Simulation summary

r2SCAN run on amorphous indium gallium zinc oxide with an atomic ratio of In:Ga:Zn = 1:3:2, Ga atom (bonded to 4 O; 3.37 Å from the defect) at an O vacancy (charge +2; the missing O was bonded to 1 In, 1 Ga and 2 Zn; nearest metals In at 2.4 Å, Zn at 2.5 Å, Zn at 2.8 Å, Ga at 3.0 Å and Ga at 3.3 Å) (remark: such values missed their lab check; a learned potential made the glass) finished: ⁷¹Ga C_Q = 14.9 MHz, asymmetry parameter η of the electric field gradient tensor = 0.34